CaY8(1 1 0) (I4/mmm), film 7.5 angstroms in thickness
functional: LDA
work function: 2.21 eV

CaTi2Ir2 (I4/mmm)
functional: HSE06
remark: doubtful: it includes the strain energy of another functional's geometry
ΔEf: -0.79 eV per atom

In3SeF7 (P3m1), sheet, layer count 2
functional: r2SCAN+D3(BJ)
computed direct gap Eg,dir: 3.233 eV

RuPdGeSi(1 0 0) (Pmn21), film 9.4 angstroms in thickness
functional: r2SCAN
surface energy per unit area: 1.74 J m-2

Sr2AlGeP (P21/m)
functional: HISS
computed band gap: 0.94 eV

YBi5Sc2O12 (P1)
functional: PBEsol
median optical transition energy E_med: 5.767 eV
enthalpy of mixing ΔH_mix from the R-3 end members Y3ScO6 and Bi3ScO6: 6.547 meV atom⁻¹

VB3 (C2/m), neutral B vacancy (7-fold site), 24-atom cell
functional: HSE06
density of states within about 0.4 eV of the Fermi energy: 0.207 states/eV per atom

MoRh3Al2(1 1 0) (P4/mmm), film 4.0 angstroms in thickness
functional: HSE06
work function: 4.65 eV

RbMgCrBr6 (P312), (11-20) surface, 13.3 Å film
functional: r2SCAN
computed band gap: 1.54 eV

Ta4CuGa (I422), neutral copper vacancy, 24-atom supercell
functional: PBEsol
density of states within about 0.4 eV of the Fermi energy: 0.798 states/eV per atom

La5Co2Ge (Fmmm), neutral La vacancy (14-fold site), 32-atom cell
functional: BEEF-vdW
density of states within about 0.4 eV of the Fermi energy: 1.010 states/eV per atom

SrLaAgSe3(1 0 0) (P21/m), film 22.9 angstroms in thickness
functional: HISS+SOC
remark: doubtful: it includes the strain energy of another functional's geometry
surface energy per unit area: 0.72 J m-2